[r²SCAN] MnRh2Ir in P4/mmm: Re(ε) at 633 nm = -19, imaginary permittivity ε″ at 633 nm = 34
[r²SCAN] Ca5Rh2Au2 in Cmce: Re(ε) at 633 nm = -2.6, imaginary permittivity ε″ at 633 nm = 14
[r²SCAN] HfNb2Ge2 in P4/mbm: Re(ε) at 633 nm = 4.2, imaginary permittivity ε″ at 633 nm = 22
[r²SCAN] tetragonal intermetallic ZrAg2Zn3 in P4/mmm: Re(ε) at 633 nm = -12, imaginary permittivity ε″ at 633 nm = 10
[r²SCAN] tetragonal calcium rhodium aluminum silicide Ca2Rh3AlSi4 in P-4m2: Re(ε) at 633 nm = -9.4, imaginary permittivity ε″ at 633 nm = 10
[r²SCAN] tetragonal intermetallic BaAgGa2Al in I-4m2: Re(ε) at 633 nm = 7.0, imaginary permittivity ε″ at 633 nm = 20
[r²SCAN] tetragonal intermetallic Pt4Cu3Ga in I4/mmm: Re(ε) at 633 nm = -3.1, imaginary permittivity ε″ at 633 nm = 18
[r²SCAN] Mg2Ir5ZnP2 in P4/mbm: Re(ε) at 633 nm = -0.96, imaginary permittivity ε″ at 633 nm = 15
[r²SCAN] cubic intermetallic LaCu4Au in F-43m: Re(ε) at 633 nm = 17, imaginary permittivity ε″ at 633 nm = 18
[r²SCAN] NiAl14 in P42/mnm: Re(ε) at 633 nm = -49, imaginary permittivity ε″ at 633 nm = 26
[r²SCAN] tetragonal intermetallic CaAu9Al2 in I41/amd: Re(ε) at 633 nm = -17, imaginary permittivity ε″ at 633 nm = 8.5
[r²SCAN] Cs5Hg19 in I4/m: Re(ε) at 633 nm = 4.4, imaginary permittivity ε″ at 633 nm = 10
[r²SCAN] monoclinic yttrium gold germanide Y2AuGe in P21/m: Re(ε) at 633 nm = 2.7, imaginary permittivity ε″ at 633 nm = 17
[r²SCAN] tetragonal intermetallic Ni2ZnGa2 in P4/mbm: Re(ε) at 633 nm = -4.0, imaginary permittivity ε″ at 633 nm = 28
[r2SCAN+rVV10] monoclinic gold tin telluride Au2SnTe in P21/m: Re(ε) at 633 nm = -2.6, imaginary permittivity ε″ at 633 nm = 25
[r²SCAN] monoclinic intermetallic Pt5Sn in C2/m: Re(ε) at 633 nm = -10, imaginary permittivity ε″ at 633 nm = 24